DFT results

| Compound | Theory | Result |
|---|---|---|
| Pm-3m RbCaF3(110) on P3121 B2O3(10-11), fit 4 | r2SCAN+rVV10 with HSE06 band edges | valence band offset of RbCaF3 with respect to B2O3 -1.19 eV; conduction band offset of RbCaF3 with respect to B2O3 -0.984 eV |
| Pmn21 Cu3PSe4(010) on I4/mmm Rb2HgO2(101) | r2SCAN+rVV10 with HSE06 band edges | valence band offset of Cu3PSe4 with respect to Rb2HgO2 -0.200 eV; conduction band offset of Cu3PSe4 with respect to Rb2HgO2 -2.52 eV |